DFT results

P2O5 (phosphorus pentoxide) in No. 43 | diffusion Monte Carlo on cohesion (with LDA's fixed nodes) | E_coh (DMC) 5.11 eV/atom [measured: P2O5 (hexagonal, R3c): cohesive energy 4.9512 eV per atom (0 K)]
ordered PbSe0.5S0.5 in No. 166 | r²SCAN+rVV10 | formation enthalpy -0.67 eV/atom
Ba2V2O7 (barium pyrovanadate) in No. 2 | r2SCAN | rigidity modulus 21 GPa | Young modulus 56 GPa
Sc2Ni2Pb in Cmmm, compare: mixture | RPBE | volume V from the Hammer–Hansen–Nørskov functional (RPBE) 19.03 Å3/atom | RPBE formation energy -0.459 eV/atom
HfMnAl in Imma, j: 0.65, double counting: fixed, bands: r2scan, kelvin: 600 | r²SCAN+DMFT at 600 K with J = 0.65 eV and a fixed double counting, paramagnetic | band gap of the paramagnetic state from DMFT 0.0 eV | largest PM-state long-lived site magnetic moment along one axis calculated with DMFT 0.79 μB | largest instantaneous local magnetic moment along one axis from DMFT 2.12 μB
DyZnGa (0001) in No. 194 | r2SCAN | γ_surf 1.42 J/m2
BaCuScS3 in Cmcm | r2SCAN | formation enthalpy -1.89 eV/atom
ScAsTe in No. 62 | r²SCAN+rVV10 | V/N 22.2 Å3/atom
layered perovskite Sr2RuO4 in I4/mmm, (001) surface | r2SCAN | work function 2.39 eV
Sr2NiWO6 in I4/m, start: r²SCAN | spin-polarised G0W0@r²SCAN | E(lowest empty d) − E_CBM (G0W0, r2SCAN starting point) 0.00 eV
ScAl(BO3)2 (10-14) in No. 148 | r2SCAN | γ_surf 0.98 J/m2
Zr3Cr2Ga6 in No. 59 | r2SCAN | formation enthalpy -0.50 eV/atom
Cu2GaS3 in No. 9 | r2SCAN | net magnetization 0.00 μB/atom
Cu2HgSiTe2S2 in No. 5 | r2SCAN | formation enthalpy -0.29 eV/atom
AgIn3Sb2Te2 in No. 115 | derived from r²SCAN and from the RPA on the volume (on r²SCAN's orbitals) | RPA contraction 2.5 %
P2Br4 in P-1, (010) surface | r²SCAN+D4 | valence band maximum below the vacuum level 5.87 eV